With r2SCAN+rVV10, we obtain for the band of the O-H stretch of hydrogen-bonded OH bonded to two Hf (2 modes per cell) at the reacting site before the step O-H* + WF6 → O-WF5* + HF on hydroxylated (-111)-oriented monoclinic HfO2 surface with 2.3 × 10¹⁴ terminal and 2.3 × 10¹⁴ bridging OH per cm² (1.3 nm² cell) a mean length of the stretching bonds of 0.997 Å, a Cartesian force constant between the bond's two atoms (along the bond) of 34.0 eV/Å² and a hydrogen-bond length from H to O of 1.73 Å.